First-principles data

When gadolinium and tantalum co-doped ZrO₂, monoclinic P21/c polymorph, 3.12% and 3.12% of cation sites respectively (fully relaxed, single Zr₃₀GdTaO₆₄ SQS) is calculated with r²SCAN+rVV10 (remark: not checked against measurements), the pseudocubic short-axis length is 5.132 angstrom, the median of the three pseudocubic lattice parameters is 5.239 angstrom and the longest pseudocubic axis is 5.288 angstrom. We ran BEEF-vdW + harmonic transition-state theory on rescaled rev-vdW-DF2 geometries and vibrations on near-surface F diffusion into the Si-terminated (112) slab of tetragonal MoSi₂ (1.2 F atoms/nm², from the lowest-energy site within 2.15 Å below the surface to the lowest-energy site at a depth of 2.15–4.3 Å) (remark: not checked against measurements; a host atom moved far off its site) and found that its decimal logarithm of the rate constant k in reciprocal seconds at 200 °C is -18.3, its decimal logarithm of the rate constant k in reciprocal seconds at 300 °C is -12.9 and its decimal logarithm of the rate constant k in reciprocal seconds at 400 °C is -9.0. We ran DFT (PBEsol) on a rocksalt (RS) AlN supercell with substitutional doping of 2.08 Be per 100 cations and 2.08 O per 100 anions (fully relaxed, single Al₄₇BeN₄₇O SQS) (remark: the same calculation in r2SCAN+rVV10 missed its lab check) and found that its energy referenced to the wurtzite polymorph is 213.9 meV per formula unit. When the reaction Ru(Cp)* + H* → Ru* + CpH* on Ru(10-11) is calculated with harmonic transition-state theory on rev-vdW-DF2 (remark: this method missed its lab check on barriers; the path may rise further; only an estimate, as no saddle converged), the lg(kf/s⁻¹) at 200 °C, site-normalised, unit coverages is -12.1, the lg(kf/s⁻¹) at 300 °C, site-normalised, unit coverages is -8.0, the lg(kf/s⁻¹) at 400 °C, site-normalised, unit coverages is -5.1 and the log10 of the reverse rate constant in s⁻¹ at 300 °C, per site at unit coverages is -2.6. When Al adatom on freestanding h-BN monolayer with one B vacancy and 3 O substituents on its rim (relaxed adsorption geometry) is calculated with r²SCAN+rVV10 (remark: this method missed its lab check), the atom-to-midplane distance of the sheet is 1.75 angstrom. When CH₃C(CH)NH* → CH₃C(CH)N* + H* on the Si-terminated CoSi₂(111) surface is calculated with r²SCAN+rVV10//rev-vdW-DF2 (remark: not checked against measurements), the ΔrE for separately adsorbed species is 0.25 eV. We ran r²SCAN molecular dynamics on the recoil ejection of Si from the surface of Si(111), with one CH3 on each top Si atom (kick along the outward normal to the Si atom, which has 4 Si-Si bonds to the surface and lies 3.09 Å below the highest atom, 1.15 nm² cell at 0 K, one trajectory after a recoil of 16.5 eV) and found that its m(Si) within the atomic spheres at t = 5.14 fs is 0.00 μ_B, its m(Si) within the atomic spheres at t = 10.62 fs is 0.00 μ_B, its m(Si) within the atomic spheres at t = 15.57 fs is 0.19 μ_B, its m(Si) within the atomic spheres at t = 22.27 fs is 0.16 μ_B, its m(Si) within the atomic spheres at t = 30.32 fs is 0.05 μ_B and its m(Si) within the atomic spheres at t = 37.8 fs is 0.12 μ_B. We ran r²SCAN+rVV10 on the reaction H2Se(g) → SeH* + H* (dissociative adsorption) at two bonded surface atoms (bare Ge and bare Ge) on otherwise H-passivated Ge(110) surface (surface supercell of 1.36 nm²) and found that its product-state bond length of the newly formed Se–Ge bond is 2.39 angstrom and its product-state bond length of the newly formed H–Ge bond is 1.54 angstrom. We ran r²SCAN with HSE06 band edges on interstitial Cu in cubic Sc2O3 (space group Ia-3) (in the growth that favours it most, with chemical potentials relative to the elements of 0 eV for Cu) (remark: a lower state may be missing; not checked against measurements) and found that its formation energy at the VBM for charge state +3 is -2.45 eV, its formation energy at the VBM for charge state +2 is -1.64 eV, its formation energy at the VBM for charge state +1 is 0.14 eV and its energy of defect formation with the Fermi level at the gap centre is 2.99 eV. When adsorbed TiBr₃ on the silicon-terminated (210) surface of TiSi (indexed with b < c < a) is calculated with rev-vdW-DF2 (remark: this method missed its lab check), the Ead (negative = bound) is -3.37 eV and the formation energy w.r.t. Ti(s) + HBr(g) + H₂(g) is -6.09 eV. We ran LAK ΔSCF on r²SCAN geometries on an O atom (neighbours Ga at 1.85 Å (which has 4 O), Zn at 1.98 Å (4 O), Zn at 2.00 Å (4 O), Zn at 2.31 Å (4 O); 3.37 Å from the defect) at an O vacancy holding one H (charge +1; as H on metal; the missing O was bonded to 2 Ga and 1 Zn; nearest metals Ga at 1.8 Å, Zn at 1.9 Å, Zn at 2.5 Å, Ga at 3.2 Å and Zn at 3.6 Å) in amorphous gallium zinc oxide with an atomic Ga:Zn ratio of 1:2 (remark: not checked against measurements; a learned potential made the glass; includes a lasting rearrangement of the glass; without the cell's charged background, about 0.2 eV higher per unit of positive charge) and found that its EB(O 1s) − ⟨EB(O 1s, defect-free film)⟩ is 0.54 eV. We ran transition-state theory on HSE06-D3(BJ)//r²SCAN+rVV10 on the etch step (*Ge)(*GeCl)(*Si)SiCl + HCl(g) → (*GeCl)(*Si)SiCl2 + *GeH (HCl breaking the Si-Ge back bond) on Si0.5Ge0.5(100)-(2×1), with one Cl on each dimer atom (1.22 nm² cell) (remark: r2SCAN+rVV10 missed its lab check on barriers; one random arrangement of the alloy) and found that its log10 of the reaction rate per free site (s⁻¹) from the gas at 1 Torr and 25 °C is -22.3, its log10 of the reaction rate per free site (s⁻¹) from the gas at 1 Torr and 250 °C is -11.5, its log10 of the reaction rate per free site (s⁻¹) from the gas at 1 Torr and 600 °C is -5.7, its log10 of the rate coefficient in s⁻¹ for crossing the activation barrier from the adsorbed state, 25 °C is -16.0 and its log10 of the rate coefficient in s⁻¹ for crossing the activation barrier from the adsorbed state, 250 °C is -4.4. We ran r²SCAN+rVV10 on tetragonal HfO₂ (P42/nmc) in which aluminum takes 12.5% of the metal sites by successively filling neighboring metal planes normal to the polar phase's c axis and is compensated by vacancies at 3.12% of the oxygen positions (variable-cell relaxation to zero stress, Hf₂₈Al₄O₆₂ supercell) (remark: not checked against measurements; the tetragonal cell is distorted, and is tetragonal only on average) and found that its mean electronic dielectric constant is 4.46. When N_S adjacent to V_S in the same S plane, free-standing 2H-MoS₂ single layer is calculated with HSE06 hybrid DFT (remark: may be a broken-symmetry spin state; such sites, shapes and spins missed their lab check), the net magnetic moment from spin at q = +1 is 0.0 μ_B. We ran HISS on V_O in amorphous Ga-Zn-O (Ga:Zn = 2:1 at. ratio) (structure 6, 168 atoms per cell, EF = EC, μ = ½E(O₂)) (remark: a learned potential made the glass; not checked against measurements) and found that its minimum formation energy among the sites for charge +2 is 4.90 eV. When the fcc Rh(111)/bcc Ta(110)/fcc Rh(111) sandwich with 7 atomic layers of Ta (bottom/middle/top, surface cell ratio 11:9:11, ε_max = 0.4%, in-plane rotation of close-packed rows between adjacent crystals 5° (lower interface), 5° (upper interface), leads co-oriented) is calculated with RPBE (remark: the same calculation in r2SCAN missed its lab check; an idealized interface), the Wad (Ta/upper Rh) is 4.78 J m⁻². We ran rev-vdW-DF2//r²SCAN+rVV10 on the etch step CF4(g) → CF3 (on 3 Mo) + F (on 3 Mo) (CF4 breaking its C-F bond) on bare Mo(110) surface (cell area 1.12 nm²) (remark: not checked against measurements) and found that its adsorption energy of the unreacted molecule (negative = exothermic) is -0.12 eV and its ΔE_rxn (separated reactants → product) is -1.94 eV. When gaseous Hf(NMe2)(OH) (name: (dimethylamido)(hydroxo)hafnium) is calculated with binary-encounter-Bethe (BEB) theory on Hartree-Fock orbitals with an ωB97M-V threshold (remark: not checked against measurements; Hartree-Fock's electronic state may differ from DFT's), the Maxwellian EII rate coefficient at kT_e = 2 eV is 2.1e-15 m³/s, the Maxwellian EII rate coefficient at kT_e = 3 eV is 9e-15 m³/s, the Maxwellian EII rate coefficient at kT_e = 5 eV is 3.5e-14 m³/s and the Maxwellian EII rate coefficient at kT_e = 10 eV is 1.3e-13 m³/s. When a vacancy on the carbon sublattice adjacent to chlorine replacing carbon in 4H-carborundum (both defect sites at hexagonal (h) C positions, net magnetization 1 μB in charge state +2 and 0 μB in charge state +1, with charge state +2 in a metastable structure) is calculated with HISS (remark: such values missed their lab check), the emission bandwidth at 0 K for electron capture by a center of charge +2 is 0.41 eV and the free-to-bound emission linewidth at 0 K (hole capture in charge state +1) is 0.39 eV. When Cl substituting for Al in an off-center position in Al₃Ni (space group Pnma) (8d Wyckoff site of Al) is calculated with RPBE (remark: not checked against measurements), the formation energy above that of the most favorable Cl site, at the Al-rich extreme where the formation energy of a native defect falls to zero is 1.09 eV, the formation energy above that of the most favorable Cl site, at the Ni-rich extreme where the formation energy of a native defect falls to zero is 0.45 eV and the ΔEf relative to the most stable Cl site (midpoint chemical potentials) is 0.45 eV. We ran detailed balance with unit sticking on RPBE//rev-vdW-DF2 on WOBr3 adsorbed on W(110) (remark: the same calculation in rev-vdW-DF2 missed its lab check on binding energies; a bond is so stretched that an adsorbate may be little more than its pieces; some starts fell apart, so it may be short-lived) and found that its common logarithm of the desorption rate coefficient k_des in s⁻¹ at 200 °C is -16.1, its common logarithm of the desorption rate coefficient k_des in s⁻¹ at 300 °C is -10.0 and its common logarithm of the desorption rate coefficient k_des in s⁻¹ at 400 °C is -5.7. When an O atom (of a hydroxyl; neighbours Zn at 1.95 Å (which has 4 O), Zn at 2.13 Å (4 O), In at 2.22 Å (6 O); H at 0.996 Å; 1.0 Å from the defect) at interstitial H (charge -1; as a hydroxyl; nearest metals Zn at 2.3 Å, Zn at 2.4 Å, In at 2.5 Å, Ga at 2.6 Å and Ga at 2.8 Å) in amorphous oxide with a metal composition of In:Ga:Zn = 1:1:2 is calculated with LAK on r²SCAN geometries (remark: such values missed their lab check; a learned potential made the glass; it may ionize in a larger cell; metals trap two of the electrons, and in HSE06 such forms are almost never as stable as charge +1), the ¹⁷O quadrupole coupling C_Q (eQV_zz/h) is -4.84 MHz and the quadrupolar asymmetry parameter ηQ is 0.45. We ran B2GP-PLYP-D3(BJ)//ωB97X-D3(BJ) on the gas-phase dissociative electron attachment e⁻ + GeH2MeCl → GeH2Cl + CH3⁻ (remark: not checked against measurements) and found that its minimum energy thermochemically required for the reaction at 0 K is 3.40 eV. When Y₂ReC₂ (space group Pnma) (geometry optimized at the r²SCAN level, axis convention b < a < c) is calculated with LAK, the ballistic conductance per unit area across the (111) plane is 0.300 ×10¹⁵ S/m². When one H2 molecule in a-HfO₂ (at rest in the deepest energy well of a single cell, centered 2.18 Å from the closest atom of the undisturbed matrix, with a closest contact of 1.97 Å between H and O) is calculated with r²SCAN+rVV10 (remark: a learned potential made the glass; for the intact gas, which may also react with the glass), the net charge of the molecule from Bader analysis is 0.00 e, the separation of the bonded atoms in the molecule is 0.761 angstrom, the greatest distance moved by any atom of the glass is 0.15 angstrom and the strain energy E_strain of the host glass is 0.07 eV. We ran LAK on Heusler LuAu₂In (crystal structure from r2SCAN) and found that its mean Fermi velocity vF is 10.4 ×10⁵ m/s. When zincblende GaN with 33.3% Yb cation substitution (fully relaxed, single Ga₃₂Yb₁₆N₄₈ SQS) is calculated with HSE06 on r²SCAN+rVV10 geometries (remark: this method missed its lab check; 4f levels left out), the theoretical E_gap (counting any defect levels) is 3.1 eV. When germanium–chlorine bond scission in Ge(OH)₃-Cl on reaction with HF₂⁻ under aqueous conditions (microsolvated by 3 extra waters, 1 mol/L etchant, associative route) is calculated with ωB97M-V/C-PCM//B3LYP-D4 (remark: this method missed its lab check), the G_rel of the reactant complex (RC) at 25 °C, with the infinitely separated reactants set to zero is 2.6 kJ mol⁻¹, the ΔG at 25 °C from the separated reactants to the first transition state (Ge–F bond formation with hydrogen transfer) is 10.0 kJ mol⁻¹, the relative Gibbs energy of the intermediate adduct (25 °C, separated reactants taken as zero) is -18.0 kJ mol⁻¹, the Gibbs free energy of TS2 (Ge–Cl bond cleavage) relative to the separated reactants at 25 °C is -13.2 kJ mol⁻¹ and the Gibbs free energy of the product complex relative to the separated reactants at 25 °C is -33.9 kJ mol⁻¹. When the reaction Si-O + NH3 → Si-NH2 + H-O of one molecule with one Si-O bond in porous organosilicate glass (SiCOH) with two methyl groups to three Si (modelled as Si27C18O45H54) (at one 1.63 Å bond picked as typical, with the attacked Si bonded to 4 O, and the leaving O to 2 Si at an angle of 137° to the bond) is calculated with r²SCAN+rVV10 (remark: the glass is a bond-switching model; rough, as the saddle's unstable mode wasn't resolved), the ΔZPE‡ relative to the separated gas molecule and glass host is 0.12 eV. When HfCuSiAs (space group P4/nmm) (crystal structure from r2SCAN) is calculated with LAK + Boltzmann transport with a constant mean free path (remark: the same calculation in r2SCAN missed its lab check; so anisotropic that a polycrystal's value can lie far from the mean), the apparent carrier density 1/(e·abs(⟨RH⟩)) at 295 K is 1.02 ×10²² cm⁻³ and the ratio of Hall mobility to mean free path (in nm) at 295 K is 2.04 cm²/Vs. When an O atom (of a hydroxyl; neighbours Ga at 1.95 Å (which has 5 O), In at 2.37 Å (4 O), In at 2.39 Å (6 O); H at 0.983 Å; 0.98 Å from the defect) at interstitial H (charge -1; as a hydroxyl; nearest metals Ga at 2.5 Å, In at 2.7 Å, Ga at 2.8 Å, In at 3.1 Å and Ga at 3.3 Å) in amorphous In-Ga oxide (In:Ga = 1:1) is calculated with r2SCAN meta-GGA (remark: not checked against measurements; a learned potential made the glass; it may ionize in a larger cell; metals trap two of the electrons, and in HSE06 such forms are almost never as stable as charge +1; includes a lasting rearrangement of the glass; without the cell's charged background, about 0.2 eV higher per unit of positive charge; with the core hole its sign may differ), the O 1s binding energy shift in the initial-state approximation, relative to the O mean in the pristine film is 0.10 eV and the initial-state O 1s core-level shift (CLS) from the same atom's binding energy in the pristine structure is 0.57 eV. When the gas-phase dissociative ionization e⁻ + BH3(NCMe) → BH3 + MeCN⁺ + 2 e⁻ (NCMe: acetonitrile) is calculated with B2GP-PLYP-D3(BJ)//ωB97X-D3(BJ) (remark: not checked against measurements), the minimum energy thermochemically required for the reaction at 0 K is 12.86 eV.